Formula & Space group & System & Method & Computed lowest direct band-gap energy E_dir [eV] \\
\hline
KSnFBr2 & P21/m, no. 11 & 2D form, number of layers: 2 & HSE12s & 3.941 \\
Ag2Al2SSe3(100) slab & C2, no. 5 & d_slab = 16.3 Å & HSE06 & 2.536 \\
Mg2CdZnSe4 & P3m1, no. 156 & - & PBEsol & 1.207 \\
CaNb2O6 & C2/m & - & SG4 & 3.786 \\
CdHg2Zn2Te5 & R3m & (010) surface, 4.5 Å film & HSE06 & 2.513 \\
InAl3Sb4(010) slab & Cm, no. 8 & d_slab = 4.4 Å & LDA & 1.524 \\
Si2GeSn(010) slab & Fmm2, no. 42 & H-terminated 14.5 Å slab & HSE06 & 1.172 \\
Mg5CdS6(010) slab & C2/m, no. 12 & d_slab = 16.6 Å & HSE06 & 2.377 \\